DFT results

## MgMnSSe [R3m]
r2SCAN results
remark: not the ground state
magnetic moment: 1.2 μB/atom

## Gd2Ga3Al7 [P6322]
PBE+U results
magnetic moment: 0.0 μB/atom

## MnBiSbS4, 2D slab
PBEsol results
magnetic moment: 0.7 μB/atom

## Fe3CoNi8 [P2/m]
rVV10 results
magnetic moment: 1.2 μB/atom

## CrZr4NbN6 [P-3m1]
PBEsol results
magnetic moment: 0.2 μB/atom

## Mn2PCl [Cm], +1.2% biaxial strain in the (001) plane
HSE06 results
magnetic moment: 0.0 μB/atom

## Ni2WO6 [P42/mnm]
PBE+U results
magnetic moment: 0.2 μB/atom

## FeCoB2 [P21/m], +4.5% uniaxial strain along [001]
r2SCAN results
magnetic moment: 0.3 μB/atom